Simulation summary

| Crystal | Symmetry | Case | Functional | Remark | Result |
|---|---|---|---|---|---|
| GaB3N3P | Pmm2 | - | GLLB-SC | doubtful | electron effective mass 0.65 m_e |
| Zr<sub>2</sub>CN | C2/c | - | LDA (VWN) | - | density of states within about 0.4 eV of the Fermi level 0.264 states/eV per atom |
| SrCaS<sub>2</sub> | R-3m | - | DFT-PBE | - | electron effective mass 0.43 m_e |
| WMoS<sub>2</sub>Se<sub>2</sub> | P3m1 | (0001) plane strained biaxially by -4.5% | PBE+D3(BJ) | - | volume 17 Å³/atom |
| NbWO<sub>5</sub> | I4mm | - | MACE-MPA-0 (machine-learned potential) | - | lowest optical phonon at the zone centre (negative if imaginary) -302.1 cm⁻¹ |
| BaSrTi2O6 | P4/mmm | - | DFT-PBE | - | formation energy -3.3 eV/atom |
| Ni<sub>4</sub>PtSi<sub>3</sub> | R3 | in the unit cell of Ni<sub>4</sub>GeSi<sub>3</sub> | DFT-PBE | - | mean distance to the nearest neighbour 2.308 Å; mean distance from the Pt site to its 7 nearest neighbours 2.562 Å |
| Mg<sub>2</sub>Zn<sub>3</sub>Cd<sub>3</sub>O<sub>8</sub> | Pm | - | DFT (LDA) | doubtful: it includes the strain energy of another functional's geometry | formation energy -1.8 eV/atom |